Calculations on the (112̄0) face of BaPtZn intermetallic [P6̄m2] (13.2 Å thick film) with r2SCAN+SOC (remark: doubtful) yield a density of states within about 0.2 eV of the Fermi level of 0.359 states/eV per atom.
With r²SCAN, we obtain for a Se-for-Cl substitution in NaO₂Cl [C2/c] (1/6 substitution) a substitution energy of -1.8 eV.